First-principles data

Formula & Symmetry & Functional & Remark & Result \\
\hline
Ru3Rh & Pmmn & PBE & - & lowest optical phonon at the zone centre (negative if imaginary) 110.4 cm⁻¹ \\
MgZnHF₃ & Cmcm, orthorhombic & PBEsol & - & lowest optical phonon at the zone centre (negative if imaginary) 83.61 cm⁻¹; mean electronic relative permittivity 2.609; long-wavelength refractive index (mean over directions) 1.615 \\
TaNb₃AsP₃ & Cm, monoclinic & PET-OMat-S (machine-learned potential) & - & lowest optical phonon at the zone centre (negative if imaginary) 133.5 cm⁻¹ \\
Zr₂CSe & R3̄m, rhombohedral & PET-MAD-S 1.6 (machine-learned potential) & - & lowest optical phonon at the zone centre (negative if imaginary) 157.0 cm⁻¹ \\
CoCu₂ & C2/m, monoclinic & MEAM (force field) & - & lowest optical phonon at the zone centre (negative if imaginary) 104.8 cm⁻¹ \\
LiAgCl2 & P4/mmm & PBEsol & - & lowest optical phonon at the zone centre (negative if imaginary) 50.78 cm⁻¹; mean electronic relative permittivity 4.255 \\
Co2Ag2Al3 & Cm & EAM (force field) & doubtful: it relaxed to a cell whose proportions differ from the given one's by over 8% & lowest optical phonon at the zone centre (negative if imaginary) 91.19 cm⁻¹ \\
Si₃GeC₂ & Cc, monoclinic & PBEsol & - & lowest optical phonon at the zone centre (negative if imaginary) 136.7 cm⁻¹ \\